epsilon-iron monosilicide in #198 (-3% biaxial strain in the (110) plane) was studied in GGA-PBEsol, where its mean atomic volume equals 10.3 Å³ per atom.